DFT results

Q: What does DFT-r2SCAN give for Zr2Ti2N3 [Cmmm]?
A: The shear modulus is 125 GPa and the modulus of elasticity in tension is 315 GPa.

Q: What does DFT-r2SCAN give for MoB2O6 [P-1]?
A: The crystallographic density Dx is 2.69 g cm⁻³, the energy relative to competing phases is 90 meV/atom and the cohesive energy Ec is 6.14 eV/atom.